DFT results

EAM (force field) predicts that AgTi2Zr3 (110) (space group P4/mmm) (6.5 Å thick layer) has an E_surf of 1.5 J m-2. LDA gives Zn5SSe2Te2 (100) (space group I-4m2) (6.1 Å thick layer) an electron affinity χ of 3.8 eV. r2SCAN+D4 gives ordered As2Te1.5S1.5 (space group Cm) (remark: doubtful: it includes the strain energy of another functional's geometry) a formation energy from the elements of -0.1 eV/atom. PBEsol predicts that a Co(Ni) center (4-fold site) in Ni5AuTe8 (space group I-4m2) (substituted fraction x = 1/10) has a density of electronic states g(E) within roughly 0.4 eV on either side of the Fermi level of 0.615 states/eV per atom. r2SCAN gives a neutral v(Hf) center (15-fold site) in MnHf5Sb2 (space group C2/c) (32 atoms/cell) (remark: doubtful) a cell spin magnetic moment of 6.063 μ_B. SOGGA11 gives Rb3Li3Zn2CdS6 (space group F222) (remark: doubtful) a harmonic mean of the directional hole effective masses of 1.063 m₀. PET-OMat-S (machine-learned potential) predicts that Ni3Hf (space group Pmmn) has a mean atomic volume of 13 A^3/atom. r2SCAN gives Cr4AuGeC2 (space group P-6m2) (remark: doubtful: it includes the strain energy of another functional's geometry) a formation energy from the elements of 0.1 eV/atom. r2SCAN gives HfCu2S3 (110) (space group C2/m) (10.8 Å thick layer) an E_surf of 0.6 J m-2. HISS gives a Zn(In) center (next to 4 In, 4 Mg and 4 Y) in In3YMg2 (space group C2/m) (substituted fraction x = 1/18) a density of electronic states g(E) within roughly 0.4 eV on either side of the Fermi level of 0.326 states/eV per atom. HSE06 gives the (010) surface of TaRh6Pt5 (space group Cmmm) (17.4 Å film) a density of electronic states g(E) within roughly 0.2 eV on either side of the Fermi level of 0.800 states/eV per atom. r2SCAN gives MgH2OCl2 (100) (space group Pnma) (8.8 Å thick layer) an E_surf of 0.3 J m-2. PBEsol gives In3ScY2Se6 (010) (space group C2/m) (12.0 Å thick layer) a calculated band-gap energy of 0.6 eV. r2SCAN gives AuPd2Cr (space group P4/mmm) an a of 4.002 Å and a c lattice constant of 3.856 Å. PBEsol gives Al4AuPd3Ca4Ge4 (space group R3m) (remark: doubtful) a CaPdAlGe–CaAuAlGe mixing energy (R3m endmembers as reference) of -8.539 meV per atom. HSE06 gives a neutral Li(i) center in AlGa3N2As2 (space group Pm) (32 atoms/cell) a density of electronic states g(E) within roughly 0.4 eV on either side of the Fermi level of 0.087 states/eV per atom.